First-principles data

Q: What does RPBE//rev-vdW-DF2 give for RuF₄(a) → RuF₃(a) + F(a) on the Ru(0001) facet?
A: The activation barrier from the adsorbed reactant is 0.02 eV.